SiHCl2⁺ formation from gaseous SiHCl2Br⁺ by neutral loss of Br by ωB97M-V//ωB97X-D3(BJ) (remark: not checked against measurements) -> dissociation energy at 0 K 0.92 eV
gas-phase dissociation MoCp2(NH2)⁻ → MoCp(NH2)⁻ + Cp by ωB97M-V//ωB97X-D3(BJ) (remark: not checked against measurements) -> dissociation energy at 0 K 3.68 eV
the gas-phase dissociation Fe(NO)⁻ → Fe + NO⁻ by ωB97M-V//ωB97X-D3(BJ) (remark: not checked against measurements; spin-contaminated) -> dissociation energy at 0 K 2.12 eV
reaction NiFCl⁺(g) → NiF(g) + Cl⁺(g) by ωB97M-V//ωB97X-D3(BJ) (remark: not checked against measurements; a ground state's spin is unsure) -> dissociation energy at 0 K 5.42 eV
the gas-phase dissociation MoO2Cl(NMe2)⁻ → MoO2Cl⁻ + NMe2 by ωB97M-V//ωB97X-D3(BJ) (remark: not checked against measurements; a ground state's spin is unsure) -> dissociation energy at 0 K 2.77 eV
the gas-phase dissociation Al(CF3)3⁻ → Al(CF3)2 + CF3⁻ by ωB97M-V//ωB97X-D3(BJ) (remark: not checked against measurements) -> dissociation energy at 0 K 3.70 eV
Mg(O2CH)⁻(g) → Mg(g) + O2CH⁻(g) by ωB97M-V//ωB97X-D3(BJ) (remark: not checked against measurements) -> dissociation energy at 0 K 1.13 eV
the gas-phase dissociation InCl2(SMe)⁻ → InCl(SMe) + Cl⁻ by ωB97M-V//ωB97X-D3(BJ) (remark: not checked against measurements) -> dissociation energy at 0 K 2.20 eV
reaction SiCl2(OH)2⁺(g) → SiCl(OH)2(g) + Cl⁺(g) by ωB97M-V//ωB97X-D3(BJ) (remark: not checked against measurements) -> dissociation energy at 0 K 6.99 eV
gas-phase dissociation BMe2(NCO)⁺ → BMe(NCO) + CH3⁺ by ωB97M-V//ωB97X-D3(BJ) (remark: not checked against measurements) -> dissociation energy at 0 K 4.27 eV
Ru(CO)3(NH3)⁺ → Ru(CO)3⁺ + NH3 (gas phase) by ωB97M-V//ωB97X-D3(BJ) (remark: not checked against measurements; far from the other functionals) -> dissociation energy at 0 K 2.08 eV
OsS⁺ formation from gaseous OsS2⁺ by neutral loss of S by ωB97M-V//ωB97X-D3(BJ) (remark: not checked against measurements; a ground state's spin is unsure) -> dissociation energy at 0 K 4.41 eV
gas-phase dissociation GaMe2(PH3)⁻ → GaMe(PH3)⁻ + CH3 by ωB97M-V//ωB97X-D3(BJ) (remark: not checked against measurements; a structure keeps a stray imaginary mode) -> dissociation energy at 0 K 2.49 eV
gas-phase dissociation CH3CF=CH2⁺ → CH3CFCH + H⁺, parent molecule: 2-fluoropropene by ωB97M-V//ωB97X-D3(BJ) (remark: not checked against measurements) -> dissociation energy at 0 K 8.97 eV
formation of the RuO2(OH)⁻ product ion from gas-phase RuO2(OH)2⁻ by OH loss by ωB97M-V//ωB97X-D3(BJ) (remark: not checked against measurements) -> dissociation energy at 0 K 2.49 eV
gas-phase dissociation SeH(OMe)⁻ → SeH + OCH3⁻ by ωB97M-V//ωB97X-D3(BJ) (remark: not checked against measurements) -> dissociation energy at 0 K 1.14 eV
gas-phase dissociation Al(CH2SiMe3)Cl2⁻ → Al(CH2SiMe3)Cl + Cl⁻ by ωB97M-V//ωB97X-D3(BJ) (remark: not checked against measurements) -> dissociation energy at 0 K 2.39 eV
gas-phase fragmentation of the NbF2Cl3⁻ anion to NbFCl3⁻ and atomic fluorine by ωB97M-V//ωB97X-D3(BJ) (remark: not checked against measurements) -> dissociation energy at 0 K 5.46 eV
the gas-phase dissociation SiH2FBr⁻ → SiH2F⁻ + Br by ωB97M-V//ωB97X-D3(BJ) (remark: not checked against measurements) -> dissociation energy at 0 K 2.64 eV
the gas-phase dissociation Nb(O)H⁺ → NbO⁺ + H by ωB97M-V//ωB97X-D3(BJ) (remark: not checked against measurements) -> dissociation energy at 0 K 2.22 eV
the gas-phase dissociation SiFI2⁻ → SiFI⁻ + I by ωB97M-V//ωB97X-D3(BJ) (remark: not checked against measurements) -> dissociation energy at 0 K 3.35 eV
Mn(CO)4⁺ formation from gaseous MnBr(CO)4⁺ by neutral loss of Br by ωB97M-V//ωB97X-D3(BJ) (remark: not checked against measurements; far from the other functionals; a ground state's spin is unsure) -> dissociation energy at 0 K 2.59 eV
Si(NCO)⁺ formation from gaseous SiF(NCO)⁺ by neutral loss of F by ωB97M-V//ωB97X-D3(BJ) (remark: not checked against measurements) -> dissociation energy at 0 K 3.29 eV
gas-phase dissociation ZnCl2(NH3)⁻ → ZnCl(NH3)⁻ (as loosely held pieces) + Cl by ωB97M-V//ωB97X-D3(BJ) (remark: not checked against measurements) -> dissociation energy at 0 K 3.30 eV